DFT results

r2SCAN+D3(BJ) run on ordered Ge0.5Si0.5N (space group R3m, No. 160), +1% biaxial strain in the (0001) plane finished: calculated direct gap Eg,dir = 2.456 eV
HSE06 run on Ba4SrO5 (space group I4/mmm) finished: calculated direct gap Eg,dir = 3.525 eV